Computed values

We ran r2SCAN+D3(BJ) on an atomically thin sheet of orthorhombic Sc2S2BrI (No. 25) (2L) and found that its electron band mass is 1.03 m_e.
We ran r2SCAN on an atomically thin sheet of monoclinic WO2Cl2 (No. 9) (2L) and found that its electron band mass is 0.52 m_e.
When monoclinic Ga3SiCP2N (No. 6) is calculated with MS-B86bl, the electron band mass is 0.18 m_e.
When monoclinic GaBAl3N5 (No. 8) is calculated with MS-B86bl, the electron band mass is 0.38 m_e.
When TlCdSbCl6 (P312) is calculated with r2SCAN, the electron band mass is 1.18 m_e.
When triclinic InSeO3F (No. 2) is calculated with vdW-DF3-opt1, the electron band mass is 0.69 m_e.
We ran HSE06 on orthorhombic In5GaAl2As8 (No. 38) and found that its electron band mass is 0.06 m_e.
We ran r2SCAN on rhombohedral Cs2K2CdP2 (No. 166) and found that its electron band mass is 0.32 m_e.
We ran GAM on BeZnSiGeAs4 (I-4) (remark: doubtful) and found that its electron band mass is 0.17 m_e.
We ran r2SCAN on triclinic MgGaAlSe3Te (No. 1) and found that its electron band mass is 0.24 m_e.
When a sheet of H2P2ZrO6 (P-3) (2 layers) is calculated with r2SCAN+D3(BJ) (remark: doubtful), the electron band mass is 1.02 m_e.
We ran HISS on CrPS3Te (C2/m) and found that its electron band mass is 0.54 m_e.
When monoclinic Nb2Sn3S10 (No. 12) is calculated with rev-vdW-DF2, the electron band mass is 0.56 m_e.
We ran WC on tetragonal ZrPbO4 (No. 88) and found that its electron band mass is 0.39 m_e.
When Hf2Pt2GaBi (I-42d) is calculated with r2SCAN, the electron band mass is 0.70 m_e.
We ran rev-vdW-DF2 on monoclinic SnGeB4O6F4 (No. 8) (remark: doubtful) and found that its electron band mass is 1.44 m_e.